Calculated properties

V3Mn4Ga (Im-3m, #229)
functional: BEEF-vdW
mass density: 7.50 g/cm³
electronic DOS g(EF): 0.61 per eV per atom

NiZr2O5 (C2/c, #15)
functional: r²SCAN+U
mass density: 6.43 g/cm³
energy relative to the most stable decomposition products: 49 meV atom⁻¹